First-principles data

At the rev-vdW-DF2 level, the band of the torsion of OH bonded to Si (mixed with the motion of the slab's own bonds; the lower in wavenumber of 2 such; one mode per cell) at the reacting site after the step O-H* + SiMe3(NC4H8) → O-SiMe2(NC4H8)* + CH4 on amorphous SiO₂ surface carrying 4.1 × 10¹⁴ OH/cm² (1.5 nm² per periodic cell) (remark: such values missed their lab check in r2SCAN+rVV10; one small patch, and a learned potential made the glass; the product may have lower forms; less sure, as it couples to atoms that were held) shows a harmonic normal-mode frequency of 795 cm-1.